DFT results

[r²SCAN] NiCu [C2/m]: quadrupole coupling size (Cu) = 3.72 MHz, highest NQR line (Cu) = 1.86 MHz
[r²SCAN] orthorhombic Al₂NiGd [Cmcm, #63]: quadrupole coupling size (Ni) = 9.47 MHz, highest NQR line (Ni) = 5.43 MHz, field gradient Vzz (Al) = 2.15 ×10²¹ V/m², field gradient's asymmetry (Al) = 0.16, quadrupole coupling size (Al) = 7.64 MHz, highest NQR line (Al) = 2.28 MHz
[r²SCAN] Zr4C3 [C2/m] (remark: metallic, and in good metals electrons carry most of the heat): bulk over shear modulus = 1.39, longitudinal sound speed = 7.35 km/s, transverse sound speed = 4.45 km/s, mean sound speed = 4.92 km/s, Debye temperature = 594 K, minimum lattice thermal conductivity = 1.5 W/(m K)
[r²SCAN+U] tetragonal WCs₂OF₅ [I4mm, #107]: calculated band gap = 3.08 eV
[r²SCAN] tetragonal ReSc₂Si₂ [P4/mbm, #127]: mean Bader basin volume (Sc) = 10.4 Å³, mean Bader basin volume (Re) = 24.2 Å³, mean Bader basin volume (Si) = 18.9 Å³
[r²SCAN+rVV10] C8H16N2O2 [P21/c]: electron mass (at 8° from c) = 5.2 m_e, electron mass (at 8° from the normal to the bc plane) = 8.1 m_e, electron mass (along b) = 11 m_e
[r²SCAN+U] monoclinic NiAgSrF₆ [P2₁/c, #14]: bulk over shear modulus = 3.24, longitudinal sound speed = 4.44 km/s, transverse sound speed = 2.08 km/s, mean sound speed = 2.34 km/s, Debye temperature = 290 K, minimum lattice thermal conductivity = 0.83 W/(m K)
[r²SCAN] tetragonal MgAgK₂F₆ [P4/mmm, #123]: volume = 14.6 Å³/atom
[r²SCAN] Ruddlesden–Popper K3Cd2F7 [I4/mmm]: energy of formation = -2.72 eV/atom
[r²SCAN] tetragonal CrAlBiO₆ [P4₂nm, #102]: electron density of states mass = 9.0 m_e, effective density of conduction states at 300 K = 6.8e+20 per cm³, distance to the next conduction band of its spin = 0.00 eV, hole mass = 9.5 m_e, hole density of states mass = 15 m_e, effective density of valence states at 300 K = 1.4e+21 per cm³
[r²SCAN+rVV10] triclinic C₁₄H₁₂MnN₂O₄S [P1̄, #2]: shear modulus = 8.7 GPa, Young's modulus = 22.4 GPa, Poisson ratio = 0.29, density = 1.80 g/cm³, hydrostatic bulk modulus = 16.6 GPa, universal anisotropy index = 1.7
[r²SCAN] BaPt2P2 [P4/nmm]: unscreened plasma energy of free electrons = 4.38 eV, least unscreened plasma energy over polarisations = 1.83 eV, lowest plasmon = 12.93 eV, sunlight absorbed by an opaque piece = 49 %, daylight through a 10 nm film = 33 %, width of hyperbolic range = 0.32 eV
[r²SCAN] tetragonal ordered LaGa₁.₅Al₂.₅ [P4̄m2, #115]: permittivity at 633 nm (ε1) = -6.2, permittivity at 633 nm (ε2) = 26
[r²SCAN+rVV10] CaHfZnSb3 [P21/m]: interband ε2 (0.5 eV) = 20, interband ε2 (0.75 eV) = 12, interband ε2 (1 eV) = 15, interband ε2 (1.25 eV) = 16, interband ε2 (1.5 eV) = 13, interband ε2 (2 eV) = 13
[r²SCAN] monoclinic Cm₅Re₂O₁₂ [C2/m, #12]: net moment = 0.00 μB per formula unit
[r²SCAN+U] monoclinic Co₂O₃H₃Br [C2/m, #12]: hole mass (along b) = 1.4 m_e, hole mass (at 10° from the normal to the bc plane) = 3.6 m_e, hole mass (at 10° from c) = 4.1 m_e
[r²SCAN] SrMn2PN2 [P21]: resistivity times mean free path along worst axis = 592 ×10⁻¹⁶ Ω m², spin polarisation of current = 33 %
[r²SCAN] tetragonal Ru₂Sc₃Ge [P4/mmm, #123]: shear modulus = 64.2 GPa, Young's modulus = 166 GPa, Poisson ratio = 0.29, density = 6.69 g/cm³, hydrostatic bulk modulus = 132 GPa, universal anisotropy index = 0.01
[r²SCAN] cubic GaAg₆Ba₁₂ [Im3̄, #204]: energy of formation = -0.18 eV/atom
[r²SCAN] Sc2TiPt2In3 [Amm2]: mean Bader charge (Sc) = 1.58 e, mean Bader charge (Ti) = 1.43 e, mean Bader charge (Pt) = -1.82 e, mean Bader charge (In) = -0.32 e
[r²SCAN] tetragonal ordered YAs₀.₈P₀.₂ [I4/m, #87]: nearest neighbours (Y–P) = 2.86 Å, nearest neighbours (Y–As) = 2.90 Å
[r²SCAN] orthorhombic NiCoV₂Nb₂ [Amm2, #38] (remark: metallic, and in good metals electrons carry most of the heat): bulk over shear modulus = 2.57, longitudinal sound speed = 6.06 km/s, transverse sound speed = 3.07 km/s, mean sound speed = 3.44 km/s, Debye temperature = 427 K, minimum lattice thermal conductivity = 1.2 W/(m K)
[r²SCAN] Zr4FeCo [I422]: log moment slope with log volume = 3.78, hydrostatic bulk modulus = 110 GPa
[r²SCAN] KNbS2 [P63/mmc]: electron density of states mass = 4.1 m_e, effective density of conduction states at 300 K = 2.1e+20 per cm³, distance to the next conduction band = 0.00 eV, hole mass = 0.56 m_e, hole density of states mass = 0.55 m_e, effective density of valence states at 300 K = 1e+19 per cm³